DFT results

Compound & Symmetry & System & Functional & Remark & Result \\
\hline
La$_{2}$CrGa$_{6}$ & Fm-3m, no. 225 & neutral interstitial chromium (Cr$_\text{i}$), 36-atom cell & N12 & not the ground state; doubtful & net spin moment of the cell 4.462 μB \\
ordered Mg$_{0.4}$Cd$_{0.6}$S$_{0.4}$Se$_{0.6}$ & Cm, no. 8 & copper-for-magnesium substitution (CuMg) (next to 1 S and 3 Se), 1 in 6 & PBEsol & doubtful: it relaxed to a cell whose proportions differ from the given one's by over 8% & net spin moment of the cell 0.321 μB; largest spin moment on one atom 0.104 μB \\
stannite Cu2ZnGeS4 & I-42m & Nb substituting for Ge, 1 in 5 & PBEsol+SOC & - & net spin moment of the cell 0.979 μB; largest spin moment on one atom 0.610 μB; largest orbital moment on one atom, in size 0.003 μB \\
Cu2ZnGeTe4 & I-4 & V substituting for Ge, 1 in 4 & LDA & doubtful: the moment doesn't fit the electron count, so bands are partly filled on this k-mesh & net spin moment of the cell 1.107 μB; largest spin moment on one atom 1.506 μB \\
PNO & P3$_{2}$, no. 145 & silicon-for-phosphorus substitution (SiP), 1 in 18 & PBEsol+D3 & - & net spin moment of the cell 1 μB; largest spin moment on one atom 0.412 μB \\
kyanite (Al$_{2}$SiO$_{5}$) & - & gold-for-aluminum substitution (AuAl) (site 4 of 4), 1 in 8 & LDA+U & doubtful: the moment doesn't fit the electron count, so bands are partly filled on this k-mesh & net spin moment of the cell 1.5 μB; largest spin moment on one atom 0.696 μB \\
serrabrancaite (H$_{2}$MnPO$_{5}$) & - & nitrogen-for-oxygen substitution (NO) (next to 1 P), 1 in 20 & r2SCAN+rVV10 & not the ground state & net spin moment of the cell 15 μB; largest spin moment on one atom 3.440 μB \\
Zn$_{3}$Ga$_{2}$Ge$_{3}$N$_{8}$ & P-4, no. 81 & neutral germanium vacancy (VGe) (site 2 of 2), 32-atom cell & r²SCAN & - & net spin moment of the cell 4 μB; largest spin moment on one atom 0.611 μB \\
AgInTe2 & I-42d & Re substituting for Ag, 1 in 10 & r²SCAN & doubtful: the moment doesn't fit the electron count, so bands are partly filled on this k-mesh & net spin moment of the cell 1.75 μB; largest spin moment on one atom 0.877 μB \\
KNCO & R3m, no. 160 & germanium-for-nitrogen substitution (GeN), 1 in 16 & PBEsol & - & net spin moment of the cell 1 μB; largest spin moment on one atom 0.088 μB \\
GaBPSb & P3m1, no. 156 & neutral antimony vacancy (VSb), 36-atom cell & r²SCAN & - & net spin moment of the cell 1 μB; largest spin moment on one atom 0.151 μB \\
ordered Hg$_{0.5}$Zn$_{0.5}$C$_{2}$N$_{2}$Se$_{2}$ & P1, no. 1 & neutral carbon vacancy (VC), 28-atom cell & r²SCAN & doubtful: it relaxed to a cell whose proportions differ from the given one's by over 8% & net spin moment of the cell 2 μB; largest spin moment on one atom 0.890 μB \\